Calculated properties

| Compound | Space group | Functional | Density of states N(E) averaged over approximately E_F ± 0.2 eV [states/eV per atom] | ⟨v_F⟩ [10⁵ m/s] |
|---|---|---|---|---|
| VN (vanadium(III) nitride) | No. 194 | PBE | 0.460 | 2.762 |